First-principles data

| compound | symmetry | case | functional | remark | result |
|---|---|---|---|---|---|
| (010) ordered In0.4Al0.6P0.2As0.8 surface | #8 | 6.1 Å film | DFT (PBEsol) | - | surface energy σ 0.77 J m⁻² |
| orthorhombic triiron boride | - | - | DFT (PBEsol) | - | calculated bandgap 0.00 eV |
| Mn3FeSi4 | R3 | neutral Fe-on-Si antisite (next to 1 Fe, 6 Mn and 6 Si), 32-atom cell | DFT (PBEsol) | doubtful | electronic density of states near the Fermi level (within about 0.4 eV) 0.865 states/eV per atom; spin polarisation in the vicinity of the Fermi level -17.23 %; total spin magnetic moment of the cell 7.518 μB; maximum local spin moment 0.906 μB |
| Pd2Se3 | - | neutral Pd_Se (3-fold site) in a sheet, 20-atom cell | DFT (PBEsol) | doubtful | electron affinity (EA) 4.56 eV |
| Pd5Si | Cmcm | - | HSE06 hybrid DFT | - | electronic density of states near the Fermi level (within about 0.4 eV) 0.433 states/eV per atom |
| LaZr2Ir2 | I4/mmm | - | r2SCAN meta-GGA | - | ΔHf -0.86 eV/atom |
| Ga4P3As | Pm | neutral P vacancy (site 2 of 6), 32-atom cell, from the pure elements | r2SCAN+rVV10 | doubtful: it includes the strain energy of another functional's geometry | formation energy E_f 3.54 eV |
| (11-20) Sc2SbSe surface | #187 | 9.8 Å film | HSE06 hybrid DFT | - | WF 3.82 eV |
| ordered Co3Al3.5Ga0.5 | #6 | - | N12 | doubtful: it includes the strain energy of another functional's geometry | excess enthalpy over a mechanical mixture of R-3m Co3Ga4 and R-3m Co3Al4 -2.426 meV atom⁻¹ |
| (100) Pd7ScAs2 surface | #139 | 4.0 Å film | DFT (PBEsol) | - | WF 4.52 eV |
| Ti2HfLa4O12 | #148 | - | MACE-MPA-0 (machine-learned potential) | - | Debye temperature from elastic constants 416.2 K |
| (11-20) ZrCrCN surface | #160 | 4.7 Å film | r2SCAN meta-GGA | not the ground state | electronic density of states near the Fermi level (within about 0.2 eV) 0.350 states/eV per atom; spin polarisation in the vicinity of the Fermi level -23.23 %; maximum local spin moment 2.416 μB |